HSE06 run on Ag2ZnGeS4 (#121) finished: theoretical minimum vertical gap between the valence and conduction bands = 1.72 eV [lab value: band gap = 2.5 eV (tetragonal)]
r²SCAN run on PI3 (#173) finished: electronic dielectric constant = 5.18
r2SCAN+rVV10 run on PdSnSe (palladium tin selenide) (#29) finished: volume per atom = 20.8 Å3/atom
r2SCAN+rVV10 run on intermetallic BaTl4Pb4 (#139) finished: D_calc = 10.41 g/cc, energy relative to competing phases = 59 meV/atom, atomization energy per atom = 2.84 eV/atom, N(EF) = 0.49 per eV per atom
phonons alone in r2SCAN, at 300 K run on KCa2Cu2 (P-6m2) finished: r2SCAN electron mean free path at 300 K = 25.4 nm
HSE06 run on CsAuS (cesium gold sulfide) (#63) finished: volume per atom = 35.3 Å3/atom
r2SCAN+rVV10 run on RbC4H (#166) finished: ΔEf = -0.04 eV/atom
HSE06 run on Na2Pb2O3 (R3c) finished: theoretical minimum vertical gap between the valence and conduction bands = 3.33 eV